First-principles data

r²SCAN run on NaBaSF (P4/nmm, #129), +3.6% [001] uniaxial strain, lateral dimensions fixed finished: calculated smallest valence-to-conduction band gap at the same k-point = 3.708 eV
LDA (VWN) run on CdZnGa4O8 (R3m, #160), lattice parameters set to CdZnIn4O8 values finished: calculated smallest valence-to-conduction band gap at the same k-point = 0.219 eV